First-principles data

reaction Ir(EtCp)(CO)2* → Ir(CO)2* + (EtCp)* on Ir(111) precovered with 5.6 NH per nm², 1.61 nm² surface supercell
functional: harmonic transition-state theory on RPBE//rev-vdW-DF2
remark: the layer has a lower arrangement that the search missed; the barrier may be too high, as the path starts above the reactants' lowest state; the layer rearranges into a higher form than its reference, and a lower one may exist; the search may have missed a lower arrangement of the layer; no saddle, and the path may rise further; may be too fast, as any rise to the separated fragments isn't counted
log10 of the reactive sticking coefficient at 300 °C, neglecting site blocking by the layer: -12.6

surface reaction SiH2I2* → SiH2I* + I* on silicon-terminated NbSi2(10-12) precovered with 7.8 CH3O/nm², 1.53 nm² surface supercell
functional: harmonic transition-state theory on RPBE//rev-vdW-DF2
remark: the saddle has no imaginary mode on a rigid slab; the surface itself rearranges; the layer rearranges into a higher form than its reference, and a lower one may exist; any barrier to entering the layer is left out
log10 of the reactive sticking coefficient at 300 °C, neglecting site blocking by the layer: -51.0

the reaction Mo((CH3)3CN)2Cl2* → Mo(CH3C(CH2)(CH3)N)((CH3)3CN)Cl2* + H* on Mo(110) precovered with 3.4 C2H5 per nm², 1.75 nm² cell
functional: harmonic transition-state theory on optB88-vdW//rev-vdW-DF2
remark: the same calculation in rev-vdW-DF2 missed its lab check on clean surfaces' barriers; may be too fast, as any rise to the separated fragments isn't counted
log10 of the reactive sticking coefficient at 300 °C, neglecting site blocking by the layer: 0.0

reaction NiCp(NO)* → Ni(Cp)* + NO* on Ni-terminated δ-Ni2Si(100) (axes b < a < c) precovered with 22.9 Ni per nm², 1.05 nm² surface supercell
functional: harmonic transition-state theory on r2SCAN+rVV10//rev-vdW-DF2
remark: the same calculation in rev-vdW-DF2 missed its lab check on clean surfaces' barriers; the barrier may be too high, as the path starts above the reactants' lowest state; may include the slab's own magnetism; the program warned about an electronic state; only an estimate, as no saddle converged; may be too fast, as any rise to the separated fragments isn't counted
log10 of the probability of reaction per surface impingement from the gas at 300 °C: 0.0

the reaction N2H4* → NH2NH* + H* on Ru(10-15) precovered with 1.8 (Cp) per nm², 1.69 nm² cell
functional: harmonic transition-state theory on RPBE//rev-vdW-DF2
remark: any barrier to entering the layer is left out
log10 of the reactive sticking coefficient at 300 °C, neglecting site blocking by the layer: -2.6

SiCl4* → SiCl3* + Cl* on Si-terminated C54-TiSi2(111) with 13.2 F/nm² preadsorbed, 1.36 nm² surface supercell
functional: harmonic transition-state theory on optB88-vdW//rev-vdW-DF2
remark: the same calculation in rev-vdW-DF2 missed its lab check on clean surfaces' barriers; the layer has a lower arrangement that the search missed; the barrier may be too high, as the path starts above the reactants' lowest state; the surface itself rearranges; counts from the reactant's rearranged layer; the top may be too high, as its layer is in a higher form than the reactant's; the search may have missed a lower arrangement of the layer; may include a further rebuilding of the surface; the layer is metastable; may be too fast, as any rise to the separated fragments isn't counted
log10 of the reactive sticking coefficient at 300 °C, neglecting site blocking by the layer: -24.7

I loss from AlI3* to give AlI2* and I* on the Al-terminated (110) facet of Al3Ta already carrying 7.2 Br adatoms per nm², 1.4 nm² surface supercell
functional: harmonic transition-state theory on r2SCAN+rVV10//rev-vdW-DF2
remark: the same calculation in rev-vdW-DF2 missed its lab check on clean surfaces' barriers; the layer has a lower arrangement that the search missed; the surface itself rearranges; counts from the reactant's rearranged layer; may include a further rebuilding of the surface; any barrier to entering the layer is left out; may be too fast, as any rise to the separated fragments isn't counted
log10 of the reactive sticking coefficient at 300 °C, neglecting site blocking by the layer: -1.6

O2(a) → 2 O(a) over Rh(211) predosed with Cl to 5.6 atoms/nm², 1.07 nm² surface supercell
functional: harmonic transition-state theory on r2SCAN+rVV10//rev-vdW-DF2
remark: the same calculation in rev-vdW-DF2 missed its lab check on clean surfaces' barriers; any barrier to entering the layer is left out; the saddle is mainly another motion than the bond's breaking; the slab's lower magnetic state isn't used
log10 of the reactive sticking coefficient at 300 °C, neglecting site blocking by the layer: 0.0

reaction SiH3N(CH3)2* → N(CH3)2* + SiH3* on Si-terminated CoSi2(111) precovered with 3.4 acac per nm², 1.49 nm² cell, acac: acetylacetonate
functional: harmonic transition-state theory on RPBE//rev-vdW-DF2
remark: the layer has a lower arrangement that the search missed; the surface itself rearranges; counts from the reactant's rearranged layer; the top may be too high, as its layer is in a higher form than the reactant's; may be too fast, as any rise to the separated fragments isn't counted
log10 of the reactive sticking coefficient at 300 °C, neglecting site blocking by the layer: -41.4

reaction Al(CH3)2Cl* → Al(CH3)2* + Cl* on Al/Ni-terminated NiAl(110) with 2.4 dmap (1-dimethylamino-2-propoxide) per nm² preadsorbed, 1.64 nm² cell, dmap: 1-dimethylamino-2-propoxide
functional: harmonic transition-state theory on rev-vdW-DF2
remark: this method missed its lab check on clean surfaces' barriers; the layer has a lower arrangement that the search missed; any barrier to entering the layer is left out; may be too fast, as any rise to the separated fragments isn't counted
log10 of the reactive sticking coefficient at 300 °C, neglecting site blocking by the layer: -2.7

SiH4* scission to SiH3* + H* on Si-terminated RhSi (011) (MnP structure type, axis convention b < a < c) precovered by 8.8 Cl nm⁻², 1.58 nm² surface supercell
functional: harmonic transition-state theory on optB88-vdW//rev-vdW-DF2
remark: the same calculation in rev-vdW-DF2 missed its lab check on clean surfaces' barriers; any barrier to entering the layer is left out; the saddle is mainly another motion than the bond's breaking
log10 of the reactive sticking coefficient at 300 °C, neglecting site blocking by the layer: -5.0

reaction Co(iPr-dad)2* → Co(CH3CH(CH3)NCHCNCH(CH3)CH3)(iPr-dad)* + H* on Co/Si-terminated CoSi(100) precovered with 2.6 CH3 per nm², 1.56 nm² cell, iPr-dad: 1,4-diisopropyl-1,4-diazabutadiene
functional: harmonic transition-state theory on optB88-vdW//rev-vdW-DF2
remark: the same calculation in rev-vdW-DF2 missed its lab check on clean surfaces' barriers; any barrier to entering the layer is left out; may be too fast, as any rise to the separated fragments isn't counted
log10 of the reactive sticking coefficient at 300 °C, neglecting site blocking by the layer: 0.0

reaction Mo((CH3)3CN)2(N(CH3)2)2* → Mo(CH3C(CH2)(CH3)N)((CH3)3CN)(N(CH3)2)2* + H* on Si-terminated tetragonal MoSi2(112) precovered with 19.4 Mo per nm², 1.65 nm² surface supercell
functional: harmonic transition-state theory on r2SCAN+rVV10//rev-vdW-DF2
remark: the same calculation in rev-vdW-DF2 missed its lab check on clean surfaces' barriers; may be too fast, as any rise to the separated fragments isn't counted
log10 of the probability of reaction per surface impingement from the gas at 300 °C: 0.0

SiH3Cl(a) → SiH2Cl(a) + H(a) on Ti5Si3(0001)-Si/Ti
functional: harmonic transition-state theory on r2SCAN+rVV10//rev-vdW-DF2
remark: the same calculation in rev-vdW-DF2 missed its lab check on barriers; the saddle has no imaginary mode on a rigid slab; run without spin, with rev-vdW-DF2's change with spin added; the program warned about an electronic state; the barrier may be too low, as DFT didn't follow the whole path; it probably has a faster way to split
log10 of the probability of reaction per surface impingement from the gas at 300 °C: 0.0

reaction Cu(Me-amd)* → Cu* + Me-amd* on Al-terminated θ-CuAl2(001) precovered with 15.7 Al per nm², 1.46 nm² cell, Me-amd: N,N'-dimethylacetamidinate
functional: harmonic transition-state theory on rev-vdW-DF2
remark: this method missed its lab check on clean surfaces' barriers; may be too fast, as any rise to the separated fragments isn't counted
log10 of the probability of reaction per surface impingement from the gas at 300 °C: 0.0

surface reaction TiBr4* → TiBr3* + Br* on aluminum-terminated Al3Ti(110) precovered with 7.1 CH3/nm², 1.4 nm² surface supercell
functional: harmonic transition-state theory on rev-vdW-DF2
remark: this method missed its lab check on clean surfaces' barriers; the layer has a lower arrangement that the search missed; the search may have missed a lower arrangement of the layer; the layer is metastable; getting through the layer probably has a higher barrier; may be too fast, as any rise to the separated fragments isn't counted
log10 of the reactive sticking coefficient at 300 °C, neglecting site blocking by the layer: -12.0